According to optB88-vdW//rev-vdW-DF2, Ti(C2H5)Br3(a) → TiBr3(a) + C2H5(a) at the Al-terminated Al3Ti(110) surface (remark: this method puts whole depositions too far uphill; the program warned about an electronic state) has a ΔE of reaction with adsorbates at infinite separation of 0.20 eV. At the B2GP-PLYP-D3(BJ)//ωB97X-D3(BJ) level, the electron-induced dipolar dissociation of gaseous AlF3 into F⁻ and AlF2⁺ (remark: not checked against measurements) shows a thermochemical threshold Eth(0 K) of 11.90 eV. According to HISS, the Cl_O defect in a-In-Ga-O (In/Ga = 3/1) (mean across sites) (remark: a learned potential made the glass; not checked against measurements) has an energy of reaction of ½Cl2 with the oxygen vacancy of charge +2 to give a filled site of charge +1 (Fermi level at the bottom of the conduction band, negative if energetically favourable) of -1.60 eV. At the LAK on r2SCAN geometries level, an O atom (neighbours Ga at 1.87 Å (which has 3 O), Zn at 1.97 Å (4 O), Zn at 2.01 Å (4 O), In at 2.44 Å (6 O); 2.86 Å from the defect) at an O vacancy (charge +1; the missing O was bonded to 1 In, 1 Ga and 1 Zn; nearest metals Ga at 1.7 Å, In at 2.3 Å, Zn at 2.4 Å, In at 2.9 Å and Zn at 3.2 Å) in amorphous In-Ga-Zn oxide (In:Ga:Zn = 4:2:3) (remark: not checked against measurements; a learned potential made the glass; it may ionize in a larger cell; this form is never the stable one in HSE06) shows a ¹⁷O isotropic hfcc of -43.2 MHz, a smallest-magnitude principal value of the ¹⁷O hyperfine tensor of -33.1 MHz, a ¹⁷O hyperfine tensor eigenvalue of second-largest magnitude of -33.5 MHz and a principal value of A(¹⁷O) with the largest magnitude of -62.9 MHz. According to optB88-vdW//rev-vdW-DF2, the reaction chain-C6* → CCCC* + C2* on Si-terminated NiSi2(111) (chain-C6: a chain of bare carbon atoms) (remark: not checked against measurements; the surface itself rearranges) has a ΔE of reaction with adsorbates at infinite separation of 1.29 eV. According to rev-vdW-DF2, adsorbed layer of Cl atoms on Al-terminated RuAl(100) (surface cell area 1.07 nm²) (remark: not checked against measurements; at best metastable in rev-vdW-DF2; a forced packing, past saturation; lies above a mixture of thinner and denser layers in rev-vdW-DF2) has an integral formation energy per adsorbate at 13.0 nm⁻², referred to gaseous Cl2 of -1.52 eV. According to HSE06 on r2SCAN geometries, a Ga atom (bonded to 4 O; 3.60 Å from the defect) at an O vacancy holding one H (charge -1; as H on metal; the missing O was bonded to 3 In and 1 Ga; nearest metals In at 2.0 Å, Ga at 2.1 Å, In at 2.2 Å, In at 2.4 Å and Ga at 3.2 Å) in a-In-Ga-O (cation ratio In:Ga = 1:1) (remark: such values missed their lab check; a learned potential made the glass; it may ionize in a larger cell; metals trap two of the electrons, and in HSE06 such forms are almost never as stable as charge +1) has a NQCC C_Q for Ga-71 of 19.0 MHz. At the scalar-relativistic r2SCAN level, an isolated pair of neutral Mn and Tl atoms (lowest electronic state found, classical scattering by the repulsive part of the potential, by centre-of-mass energy) (remark: not checked against measurements) shows a diffusion cross-section Q⁽¹⁾ at E = 100 eV of 4.80 Å², a diffusion cross-section Q⁽¹⁾ at E = 300 eV of 2.96 Å², a diffusion cross-section Q⁽¹⁾ at E = 1000 eV of 1.63 Å² and a diffusion cross-section Q⁽¹⁾ at E = 3000 eV of 0.898 Å². At the PBEsol (partly with r2SCAN force constants) + Boltzmann transport (3- and 4-phonon scattering) level, ZnInGaO4 [R3m] (ordered model, averaged over directions) (remark: not checked against measurements; the real, disordered material conducts heat much less well) shows a lattice thermal conductivity κ_pure at room temperature (no phonon-isotope scattering) of 23.7 W/m-K. At the LAK on r2SCAN geometries level, an O atom (bonded to 3 In; 3.49 Å from the defect) at an O vacancy (charge +2; the missing O was bonded to 3 In and 1 Zn; nearest metals Zn at 2.5 Å, In at 2.6 Å, In at 2.7 Å, In at 2.7 Å and In at 3.0 Å) in a-In-Zn-O (cation ratio In:Zn = 5:1) (remark: such values missed their lab check; a learned potential made the glass) shows a ¹⁷O C_Q of 3.81 MHz. At the PBE0-D3(BJ)//ωB97X-D3(BJ) level, the gas-phase dissociative electron attachment e⁻ + SiCl2(OH2) → SiCl(OH2)⁻ (as loosely held pieces) + Cl (remark: not checked against measurements) shows a thermochemical threshold Eth(0 K) of 3.17 eV. At the DD-r2SCAN level, a Cl substitutional (Cl_C) in cubic carbon [Fd-3m] (lowest-energy configuration for each charge state) (remark: the spin is unsure) shows a (0/+1) thermodynamic transition level above the valence band edge of 2.77 eV, a pressure coefficient of the energy separation from the VBM up to the (+1/0) level of 5 meV/GPa and a pressure coefficient of the energy separation from the (+1/0) level up to the CBM of 1 meV/GPa. At the PBEsol level, GaN with dual cation substitution by Ca (16.7%) and Ge (16.7%) in the layered-hexagonal (h-BN-type) phase, layers held planar (0 GPa, Ga32Ca8Ge8N48 quasirandom supercell, single configuration) (remark: not checked against measurements) shows an a of 3.433 Å and a cell parameter c of 4.619 Å. According to DLPNO-CCSD(T)/CBS//B3LYP-D4 plus ωB97M-V/SMD solvation, the aqueous oxidation of the Si-Si bond of Si(OH)3-SiH3 (a cluster model of silicon) by H2O2 (1 further explicit water, etchant at 1 mol/L, multistep oxidation) (remark: this method missed its lab check) has a Gibbs free energy of the reactant complex relative to the separated reactants at 25 °C of 24.4 kJ mol⁻¹, a free energy of TS1 with respect to the isolated reactants at 25 °C (Si–O formation with 2 H transfers) of 115.7 kJ mol⁻¹, a relative Gibbs energy of the intermediate adduct (25 °C, separated reactants taken as zero) of 58.5 kJ mol⁻¹, a Gibbs free energy change from the separate reactants to transition state 2 (Si–O bond formation, Si–Si and O–O bond rupture, H transfer) at 25 °C of 88.6 kJ mol⁻¹ and a product-complex free energy at 25 °C, referenced to the free reactants of -541.3 kJ mol⁻¹. According to scalar-relativistic r2SCAN, a two-atom system of uncharged Br and Sb in free space (spin treatment: unrestricted, state: lowest found) has a net number of unpaired electrons at 2.2 Å of 2 and a net number of unpaired electrons at 2.4 Å of 2. At the r2SCAN level, strontium-doped ZrO2, antipolar orthorhombic phase (Pbca), 3.12% of cation sites doped, 1.56% of oxygen sites vacant as compensation (epitaxially strained to the (001) plane of the polar phase at +1% biaxial strain, in its own lowest-energy orientation, single Zr31SrO63 SQS) (remark: not checked against measurements) shows a calculated band gap (counting any defect levels) of 4.25 eV.